Simulation summary

| formula | system | functional | remark | result |
|---|---|---|---|---|
| glassy Y2O3 | one N2 molecule, at one cell's bottleneck, in a ring of 4 Y and 4 O atoms, centred 1.4 Å from the nearest atom of the undisturbed glass, closest contact N to O 2.30 Å | r²SCAN on r²SCAN+rVV10 geometries | not checked against measurements; a learned potential made the glass; bonds of the glass change; one of the path's saddles is unconfirmed, so the barrier may be too low; a lower path may be missing | ETS − E_gas for permeation (TS: highest point of the easiest path through the glass, gas: free-gas reference state) 3.65 eV; ETS − E_min for diffusion (TS: highest point of the easiest path through the glass, min: lowest-energy site) 3.01 eV |
| β-Si3N4(10-10) with 4.5 NH2 and 4.5 NH per nm² | band of the C-H stretch of CH3 bonded to N (the higher in wavenumber of 2 such; one mode per cell) at the reacting site after the step N-H* + Hf(NMe2)4 → N-Hf(NMe2)3* + HNMe2, 1.3 nm² cell | rev-vdW-DF2 | the product may have lower forms | ⟨d⟩ of the stretching bonds 1.102 Å |